Calculated properties

Task: estimate the PET-OMAD-S (machine-learned potential) result for Ag<sub>3</sub>AlGa<sub>2</sub>S<sub>6</sub> in P31m.
Answer: transverse sound velocity v<sub>t</sub> of the polycrystalline aggregate 2.257 km s⁻¹ and θ<sub>D</sub> from the mean sound velocity 287.3 K